crystal & method & remark & thermochemical reaction threshold ΔE(0 K) [eV] \\
\hline
gas-phase dissociative ionization e⁻ + WO2(NMe2)2 → WO(NMe2)2⁺ + O + 2 e⁻ & ωB97M-V//ωB97X-D3(BJ) & not checked against measurements & 13.47 \\
electron-impact ion-pair formation from gas-phase SnHBr$_2$ giving SnHBr⁺ and Br⁻ & ωB97M-V//ωB97X-D3(BJ) & not checked against measurements & 7.57 \\
the gas-phase dissociative electron attachment e⁻ + SbH2 → SbH + H⁻ & ωB97M-V//ωB97X-D3(BJ) & not checked against measurements & 1.87 \\
gas-phase dissociative ionization e⁻ + AlH2(iBu) → AlH2 + iBu⁺ (rearranged) + 2 e⁻ & r2SCAN-D4//ωB97X-D3(BJ) & not checked against measurements & 9.48 \\
dissociative electron attachment to gas-phase Ti(NH$_3$) giving Ti⁻ + NH$_3$ & B2GP-PLYP-D3(BJ)//ωB97X-D3(BJ) & not checked against measurements & 0.72 \\
gas-phase dissociative electron attachment e⁻ + ZnH(tBu) → ZnH⁻ + tBu & r2SCAN-D4//ωB97X-D3(BJ) & not checked against measurements & 1.52 \\
gas-phase ion-pair formation e⁻ + ZrCl3(OEt) → ZrCl2(OEt)⁺ + Cl⁻ + e⁻ & r2SCAN-D4//ωB97X-D3(BJ) & not checked against measurements & 8.45 \\
Co(CO)$_3$⁻ + CO channel of dissociative attachment to Co(CO)$_4$ in the gas phase & B2GP-PLYP-D3(BJ)//ωB97X-D3(BJ) & not checked against measurements; the double hybrid and the other functionals disagree; spin-contaminated & -3.23 \\